Computed values

compound; system; theory; remark; ¹⁷O quadrupolar coupling constant C_Q [MHz]
a-InGaZnO4 model prepared by cooling at 3 K/ps; O atom (bonded to 2 In, 1 Ga and 1 Zn at 1.90 to 2.31 Å), defect-free, quenched sample 5; HSE06 on r2SCAN geometries; "such values missed their lab check; a learned potential made the glass; the sign means little, as η is near 1"; 3.21